rev-vdW-DF2 gives vtms adsorbed on Al-terminated θ-CuAl2(001) (vtms: vinyltrimethylsilane, SiC5H12) a shortest bond from adsorbate C to surface Al of 2.01 Å, a C-C bond length within the adsorbate of 1.55 Å and a C-Si bond length within the adsorbate of 1.89 Å.